Simulation summary

With mBJ, we obtain for CaZrO₃ (calcium zirconium oxide) (space group Cmcm, no. 63) a hole mass (harmonic mean over directions) of 1.039 m_e. Calculations on RbMg2Zn2Bi3 (space group R-3m) with PET-MAD-S 1.6 (machine-learned potential) yield a shear modulus (Hill average) of 18.24 GPa, a Young's modulus (Hill average) of 44.96 GPa, an elastic constant C11 of 63.49 GPa, an elastic constant C12 of 17.07 GPa, an elastic constant C13 of 12.34 GPa and an elastic constant C33 of 45.56 GPa. Calculations on CeFTe (space group P4/nmm, no. 129) with r²SCAN yield a reflectance at 589 nm of 28.27 %, a refractive index at 589 nm of 3.144, an extinction coefficient at 589 nm of 0.600, a refractive index at 193 nm of 1.337 and an extinction coefficient at 193 nm of 1.803. Calculations on C₄H₁₆Cl₆N₂Pt (space group Immm, no. 71) (at 2 GPa) with HSE06+D3 yield a longest distance from C to its first shell of neighbours of 1.085 Å and a change in volume of -14.20 %. Calculations on the Y-Pd-Zn compound YPd₂Zn₃ (space group P6/mmm, no. 191) with HSE yield an energy of formation of -0.7 eV per atom. With GGA-PBEsol, we obtain for AgAu3O4 (space group P-1) (P-1 order with 43% unlike pairs) a volume of 15 Å³ per atom. With GGA-PBEsol, we obtain for Pb₂Cd₃SnS₆ (lead cadmium tin sulfide) (space group P3m1, no. 156) (on the lattice of Pb2Cd3SnSe6) (remark: doubtful: this method may have relaxed the cell to another structure than the given one) an onset of strong absorption (10 per μm) of 1.359 eV, a reflectance at 589 nm of 44.98 %, a refractive index at 589 nm of 4.459, an extinction coefficient at 589 nm of 1.618, a refractive index at 193 nm of 1.198 and an extinction coefficient at 193 nm of 1.376. Calculations on Mo2ZrTiSi4 (space group Pm) with PET-OMAD-S (machine-learned potential) yield an energy of formation of -0.6 eV per atom. Calculations on Sr3Ta2O8 (space group R-3m) (-2% uniaxial strain along [1-100]) with r²SCAN (remark: doubtful: the cells may differ in a second way, such as a distortion that only some of them made, so their differences needn't come from the stated change) yield a mean electron mass of 0.44 electron masses. Calculations on AsBa₄S₃ (space group Pm3̄m, no. 221) with PET-MAD-S 1.6 (machine-learned potential) yield a volume of 34 Å³ per atom. With GGA-PBEsol, we obtain for Ag₂Cl₆KP (space group R3, no. 146) a volume of 27 Å³ per atom. With SCAN+rVV10, we obtain for the Ta-Ru compound Ta₁₅Ru (space group Pm3̄m, no. 221) (at 5 GPa) a density of states within about 0.4 eV of the Fermi level of 1.117 states/eV per atom.